DFT results

atomic H adsorbed on Ru(10-15) precovered with 1.8 acac per nm², 1.69 nm² cell, acac: acetylacetonate
functional: rev-vdW-DF2
shortest adsorbate-to-substrate H–Ru bond distance: 1.88 Å